{"compound": "intermetallic CaCu2In", "space_group": "Fm-3m", "method": "GGA-PBEsol", "lowest zone-center optical phonon frequency (negative if imaginary) [1/cm]": 74.89}
{"compound": "HfSiO4", "space_group": "I41/amd", "system": "biaxially strained by +1% in the (110) plane", "method": "GGA-PBEsol", "lowest zone-center optical phonon frequency (negative if imaginary) [1/cm]": 140.8}
{"compound": "intermetallic Ti3Pb", "space_group": "P63/mmc", "method": "GAM", "lowest zone-center optical phonon frequency (negative if imaginary) [1/cm]": 71.25}
{"compound": "CaRu3SnGe", "space_group": "P-6m2", "method": "PET-OMat-S (machine-learned potential)", "lowest zone-center optical phonon frequency (negative if imaginary) [1/cm]": -96.68}